Task: estimate the r²SCAN+rVV10 result for a freestanding (001)-oriented tetragonal HfO₂ (P42/nmc) thin film with a thickness of 8 cation layers (indexed to lattice parameters 3.6, 3.6 and 5.2 Å, clean slab with relaxed in-plane lattice vectors, areas of the bulk-truncated slab) (remark: not checked against measurements; the film left that phase as it relaxed, and what it became depends on the search).
Answer: d_1,2 (cation layers numbered from the surface, mean of both surfaces) 2.439 Å, d_2,3 (cation layers numbered from the surface, mean of both surfaces) 2.721 Å, d_3,4 (cation layers numbered from the surface, mean of both surfaces) 2.424 Å and d_4,5 (cation layers numbered from the surface, mean of both surfaces) 2.714 Å

Task: estimate the r²SCAN+rVV10 result for a substrate-free ZrO₂ film with a thickness of 8 cation layers, cut parallel to the (101) plane of the polar Pca21 crystal (P along c, 1 Cl⁻ added to the P+ surface and 1 H⁺ to the P− surface per 37 Å²) (remark: not checked against measurements).
Answer: out-of-plane distance between metal-ion layers 1 and 2, numbered from the positively poled face 1.641 Å, out-of-plane distance between metal-ion layers 2 and 3, numbered from the positively poled face 1.895 Å, out-of-plane distance between metal-ion layers 3 and 4, numbered from the positively poled face 1.768 Å, out-of-plane distance between metal-ion layers 4 and 5, numbered from the positively poled face 1.873 Å, out-of-plane distance between metal-ion layers 5 and 6, numbered from the positively poled face 1.787 Å and out-of-plane distance between metal-ion layers 6 and 7, numbered from the positively poled face 1.925 Å

Q: What does r²SCAN+rVV10 give for a substrate-free Hf₀.₅Zr₀.₅O₂ film with a thickness of 12 cation layers, cut parallel to the (001) plane of the polar Pca21 crystal (c as the polar axis, Hf layers alternating with Zr layers, 26 Å² surface cell with 1 H⁺ bound to the negative side and 1 OH⁻ to the positive side) (remark: not checked against measurements)?
A: The out-of-plane distance between metal-ion layers 1 and 2, numbered from the positively poled face is 2.430 Å, the out-of-plane distance between metal-ion layers 2 and 3, numbered from the positively poled face is 2.515 Å, the out-of-plane distance between metal-ion layers 3 and 4, numbered from the positively poled face is 2.519 Å, the out-of-plane distance between metal-ion layers 4 and 5, numbered from the positively poled face is 2.525 Å, the out-of-plane distance between metal-ion layers 5 and 6, numbered from the positively poled face is 2.526 Å and the out-of-plane distance between metal-ion layers 6 and 7, numbered from the positively poled face is 2.527 Å.